{"formula": "rearranged form of fluorinated β-Ga2O3(010), with terminal F and bridging F", "case": "recoil ejection of F from the surface, kick 25° from the outward normal at a random open azimuth to the outermost F, which has 1 F-Ga bond to the surface, 1.37 nm² cell at 0 K, single trajectory after a 6.078 eV recoil", "xc": "r2SCAN molecular dynamics", "magnetic moment within the F's atomic spheres (at 8.54 fs) [μB]": 0.00, "magnetic moment within the F's atomic spheres (at 17.94 fs) [μB]": 0.00, "magnetic moment within the F's atomic spheres (at 35.38 fs) [μB]": 0.60, "magnetic moment within the F's atomic spheres (at 58.34 fs) [μB]": 0.73}